m-zirconia, substitutional Cr on the Zr site (Cr_Zr), charge 0, spin 1, about C1 symmetry, nucleus: O with 1 Cr at 1.80 Å and 2 Zr at 2.15 to 2.20 Å, 1.8 Å from the atom with the most spin; r2SCAN on HSE06 geometries (remark: in a test radical the isotropic part was over 25% off the all-electron value); a_iso(¹⁷O) 4.15 MHz; electron–nuclear dipolar coupling constant T for ¹⁷O (A∥ = A_iso + 2T) -5.99 MHz
θ-alumina, N–vacancy complex (N_O–V_Al), charge +3, spin 1/2, on the Al site with 4 O at a mean 1.77 Å and the O site with 3 Al at a mean 1.83 Å, about Cs symmetry, nucleus: O with 1 N at 1.34 Å and 3 Al at 2.15 to 2.17 Å, 1.34 Å from the atom with the most spin; r2SCAN on HSE06 geometries (remark: in a test radical the isotropic part was over 25% off the all-electron value); a_iso(¹⁷O) -39.4 MHz; electron–nuclear dipolar coupling constant T for ¹⁷O (A∥ = A_iso + 2T) -26.8 MHz
m-hafnium oxide, Ba–Ta complex (Ba_Hf–Ta_Hf), charge -2, spin 1/2, about C1 symmetry, nucleus: O with 3 Hf at 2.02 to 2.40 Å, 1 O at 2.32 Å and 1 Ta at 2.35 Å, 2.35 Å from the atom with the most spin; PBEsol on HSE06 geometries; a_iso(¹⁷O) 0.45 MHz; electron–nuclear dipolar coupling constant T for ¹⁷O (A∥ = A_iso + 2T) -2.92 MHz; eQV_zz/h at the ¹⁷O nucleus 1.68 MHz; Voronoi atomic spin population ρ 0.035 electrons
HZO in No. 7, Sr–Sr complex (Sr_Hf–Sr_Hf), polar orthorhombic phase, Hf and Zr in alternate (001) planes, charge -1, spin 1/2, about C1 symmetry, nucleus: O with 1 O at 2.06 Å, 2 Hf at 2.16 to 2.28 Å and 2 Zr at 2.16 to 2.38 Å, 2.06 Å from the atom with the most spin; HSE06 (remark: this charge is never the stable one); a_iso(¹⁷O) -79.1 MHz; electron–nuclear dipolar coupling constant T for ¹⁷O (A∥ = A_iso + 2T) -60.7 MHz; eQV_zz/h at the ¹⁷O nucleus -5.70 MHz; asymmetry parameter of the electric-field-gradient (EFG) tensor 0.23; Voronoi atomic spin population ρ 0.368 electrons; spin-up minus spin-down s occupation in the atom's PAW sphere 0.012 electrons